Task: estimate the SevenNet-0 (machine-learned potential) result for YCoRhB2C (space group I-4m2, tetragonal).
Answer: E_mix (ref. YRh2B2C and YCo2B2C, both I4/mmm) 24.35 meV per atom